According to HSE06, Mg on Al's site in θ-Al2O3 (C2/m) (in its lowest form at each charge) (remark: not checked against measurements) has a ΔV$_{rel}$ (q = +1, E$_F$ = E$_V$) of 7.4 Å³ and a ΔV$_{rel}$ (q = +1, E$_F$ = E$_C$) of 14.7 Å³. At the DD-r2SCAN level, the nitrogen-boron pair ($\mathrm{N_{Si}}$–$\mathrm{B_{Si}}$) in Si (in its lowest form at each charge) shows a ΔV$_{rel}$ (q = -1, E$_F$ = E$_V$) of -30.9 Å³, a ΔV$_{rel}$ (q = -1, E$_F$ = E$_C$) of -28.2 Å³, a sensitivity of the defect formation energy to biaxial tensile strain in the (001) plane, charge state -1, electron chemical potential at the VBM of 242 meV/%, a lowest slope of formation energy vs. tensile strain among defect orientations, uniaxial stress along [110], charge -1, Fermi level at the valence band maximum of 36 meV/% and a max ∂E$_{form}$/∂ε for [110] uniaxial stress, tension positive, maximum taken over orientations, charge state q = -1, ε$_F$ = VBM of 191 meV/%. According to DD-r2SCAN, the oxygen-hydrogen pair ($\mathrm{O_{i}}$–$\mathrm{H_{i}}$) in bixbyite In$_2$O$_3$ (Ia$\bar{3}$, cubic) (in its lowest form at each charge) (remark: not checked against measurements) has a ΔV$_{rel}$ (q = +1, E$_F$ = E$_V$) of 11.1 Å³, a ΔV$_{rel}$ (q = +1, E$_F$ = E$_C$) of 16.8 Å³, a minimum dE_f/dε over defect orientations for biaxial tensile strain in the (001) plane, q = +1, E$_F$ at the VBM of -173 meV/%, a maximum dE_f/dε over defect orientations for biaxial tensile strain in the (001) plane, q = +1, E$_F$ at the VBM of -76 meV/%, a lowest slope of formation energy vs. tensile strain among defect orientations, uniaxial stress along [110], charge +1, Fermi level at the valence band maximum of -69 meV/% and a max ∂E$_{form}$/∂ε for [110] uniaxial stress, tension positive, maximum taken over orientations, charge state q = +1, ε$_F$ = VBM of -21 meV/%. At the r²SCAN level, $\mathrm{C_{i}}$ diffusion in cubic PtAl$_2$ (Fm$\bar{3}$m, cubic) (at the highest saddle for diffusion in three dimensions, C next to 2 Al and 2 Pt) (remark: rough, from a coarse k-mesh) shows a defect relaxation volume of 8.6 Å³.